- AgAl₇ (P-1): r2SCAN meta-GGA states at the Fermi level 0.36 per eV per atom
- WFeIr₂ (Pmmm): r2SCAN meta-GGA states at the Fermi level 0.58 per eV per atom